First-principles data

| Formula | Space group | Case | Theory | Theoretical minimum direct energy gap [eV] |
|---|---|---|---|---|
| SSb4Se2Te3 | No. 8 | free-standing 2D crystal, 3L | r2SCAN+D3(BJ) | 0.355 |
| GaAlSb2 | R3m | (11-20) surface, 13.0 Å film | HSE06@PBE | 1.388 |